{"compound": "β-Si3N4(0001) with 6.0 OH and 6.0 NH per nm², in which Br has replaced 2.0 OH per nm²", "system": "cell area 1.50 nm²", "method": "r2SCAN+rVV10", "remark": "from a provisional projection; the starting surface has a lower form", "mean ICOHP of the intact Si–N back bonds before modification, for surface Si bonded to 1 Br of the added atoms [eV]": -8.18, "average Si-N back-bond ICOHP after surface modification (unbroken bonds, surface Si with 1 added Br) [eV]": -8.13}